PBEsol on HSE06 geometries gives C on Al's site next to Ga on Al's site in α-Al2O3 (R-3c) (charge +2, spin 1/2, about C1 symmetry, nucleus: O with 3 Al at 1.86 to 2.02 Å, with the most spin) an isotropic ¹⁷O hyperfine coupling a of -23.9 MHz, an axial ¹⁷O hyperfine coupling b (A∥ = a + 2b) of -83.5 MHz, a quadrupole coupling eQVzz/h of ¹⁷O of -7.61 MHz and a net spin on the atom (in its Voronoi cell) of 0.540 electrons. DD-PBE0 on HSE06 geometries gives substitutional lanthanum on the hafnium site (LaHf) in polar orthorhombic hafnium oxide (Pca2₁) (charge +1, spin 1, about C1 symmetry, nucleus: O with 3 Hf at 2.13 to 2.24 Å and 1 O at 2.29 Å, with the most spin) (remark: a lower, rearranged state exists; the defect's images may have set the spin's place; the electron may be partly the host's own) an isotropic ¹⁷O hyperfine coupling a of -25.9 MHz, an axial ¹⁷O hyperfine coupling b (A∥ = a + 2b) of -44.9 MHz, a quadrupole coupling eQVzz/h of ¹⁷O of -8.70 MHz and a net spin on the atom (in its Voronoi cell) of 0.565 electrons. r2SCAN on HSE06 geometries predicts that substitutional yttrium on the hafnium site complexed with substitutional titanium on the hafnium site (YHf–TiHf) in HZO (Pc) (polar orthorhombic phase, Hf and Zr in alternate (001) planes, charge 0, spin 1/2, about C1 symmetry, nucleus: O with 1 Ti at 1.87 Å, 1 Zr at 2.25 Å and 1 Y at 2.55 Å, 2.26 Å from the atom with the most spin) (remark: a lower, rearranged state exists; in a test radical the isotropic part was over 25% off the all-electron value) has an isotropic ¹⁷O hyperfine coupling a of -60.9 MHz and an axial ¹⁷O hyperfine coupling b (A∥ = a + 2b) of -56.9 MHz. r2SCAN on HSE06 geometries gives substitutional titanium on the zirconium site complexed with substitutional carbon on the oxygen site (TiZr–CO) in monoclinic zirconia (charge +1, spin 1/2, on the O site with 3 Zr at a mean 2.09 Å, about C1 symmetry, nucleus: O with 3 Zr at 2.04 to 2.15 Å, 2.85 Å from the atom with the most spin) (remark: this charge is never the stable one; in a test radical the isotropic part was over 25% off the all-electron value) an isotropic ¹⁷O hyperfine coupling a of -16.2 MHz and an axial ¹⁷O hyperfine coupling b (A∥ = a + 2b) of -4.64 MHz.